Simulation summary

crystal, space group, case, method, remark, result
Y4CoNi3Sn2, "Cm, No. 8", -1.5% biaxial strain in the (010) plane, PET-MAD-S 1.6 (machine-learned potential), -, E_strain 3.131 meV/atom; half-trace of the in-plane stress tensor (compression negative) -1.610 GPa
tritin tetroxide, "P21/c, No. 14", -3% biaxial strain in the (100) plane, r²SCAN+rVV10, -, E_strain 17.57 meV/atom; half-trace of the in-plane stress tensor (compression negative) -5.653 GPa
Cs2InBiI6, Fm-3m, -1.5% biaxial strain in the (111) plane, DFT-LDA, -, E_strain 1.091 meV/atom; half-trace of the in-plane stress tensor (compression negative) -0.288 GPa
HgZnSSe, "R3m, No. 160", +1.5% biaxial strain in the (0001) plane, DFT (PBEsol), -, E_strain 2.881 meV/atom; half-trace of the in-plane stress tensor (compression negative) 1.345 GPa
chalcopyrite magnesium silicon arsenide, -, +2.25% shear strain between [100] and [001], MACE-MPA-0 (machine-learned potential), -, E_strain 1.432 meV/atom; shear stress 0.848 GPa
Pb5ZnSe6, "C2/m, No. 12", +1% uniaxial strain along [001], GFN1-xTB (tight binding), -, E_strain 0.317 meV/atom; applied uniaxial stress (σ > 0 for tension) 0.113 GPa
KInS2, "Pna21, No. 33", "+2% biaxial strain in the (100) plane, other dimensions held", PET-OMAD-S+D3(BJ) (machine-learned potential), -, E_strain 5.245 meV/atom; half-trace of the in-plane stress tensor (compression negative) 1.518 GPa
PbI2, -, "sheet, +1% biaxial strain in its plane", PET-OMat-S (machine-learned potential), -, E_strain 0.687 meV/atom; average in-plane stress (tensile positive) 0.172 N/m
FeCo3Pd, P-1, +1.5% uniaxial strain along [010], EAM (force field), -, E_strain 0.977 meV/atom; applied uniaxial stress (σ > 0 for tension) 1.812 GPa
Ta4Pt5Pd, "P4/mmm, No. 123", +1.5% uniaxial strain along [100], r²SCAN+rVV10, doubtful, E_strain 3.540 meV/atom
InGa4AlN6, "P3, No. 143", -1% uniaxial strain along [0001], PET-OMAD-S (machine-learned potential), -, E_strain 1.085 meV/atom; applied uniaxial stress (σ > 0 for tension) -2.945 GPa
La2TiGeO7, "Cmc21, No. 36", +3% shear strain between [001] and [100], r2SCAN meta-GGA, -, E_strain 4.563 meV/atom; shear stress 3.908 GPa
PbNiBiF, "P4/nmm, No. 129", -0.75% uniaxial strain along [001], DFT (PBEsol), -, E_strain 0.039 meV/atom; applied uniaxial stress (σ > 0 for tension) -0.133 GPa
HfZr3Ni2Ge2Si2, "Cm, No. 8", -1.5% biaxial strain in the (010) plane, r2SCAN meta-GGA, -, E_strain 5.991 meV/atom; half-trace of the in-plane stress tensor (compression negative) -4.116 GPa
strontium aluminum niobate, "P4/mmm, No. 123", +2% uniaxial strain along [001], r2SCAN meta-GGA, -, E_strain 3.195 meV/atom; applied uniaxial stress (σ > 0 for tension) 4.418 GPa
C40 chromium disilicide, -, +0.75% biaxial strain in the (0001) plane, PET-MAD-S 1.6 (machine-learned potential), -, E_strain 1.542 meV/atom; half-trace of the in-plane stress tensor (compression negative) 2.804 GPa
tetragonal calcium titanate perovskite, -, "+1.5% uniaxial strain along [110], other dimensions held", rigid-ion Morse (force field), -, E_strain 2.112 meV/atom; applied uniaxial stress (σ > 0 for tension) 3.913 GPa
Sc5Pt4Li, "P4/mmm, No. 123", -1.6% biaxial strain in the (001) plane, r2SCAN meta-GGA, doubtful, E_strain 7.080 meV/atom
CaAs, "P-62m, No. 189", +1% uniaxial strain along [0001], MACE-MPA-0 (machine-learned potential), -, E_strain 0.760 meV/atom; applied uniaxial stress (σ > 0 for tension) 0.910 GPa
CaAg6Ge2, "P4/mmm, No. 123", -2% biaxial strain in the (001) plane, HSE06 hybrid DFT, doubtful, E_strain 4.568 meV/atom
Sn5CdTe6, "C2/m, No. 12", +3% uniaxial strain along [010], DFT (PBEsol), -, E_strain 3.762 meV/atom; applied uniaxial stress (σ > 0 for tension) 1.389 GPa
ZrTiIr6, Fm-3m, -1.6% uniaxial strain along [001], PET-MAD-S 1.6 (machine-learned potential), -, E_strain 3.740 meV/atom; applied uniaxial stress (σ > 0 for tension) -4.923 GPa
IrCoRhAl4, "Amm2, No. 38", +1% biaxial strain in the (001) plane, PET-OMat-S (machine-learned potential), -, E_strain 2.624 meV/atom; half-trace of the in-plane stress tensor (compression negative) 2.868 GPa
BaRuO3, P63mc, +1.5% biaxial strain in the (10-10) plane, PET-MAD-S 1.6 (machine-learned potential), -, E_strain 4.213 meV/atom; half-trace of the in-plane stress tensor (compression negative) 3.158 GPa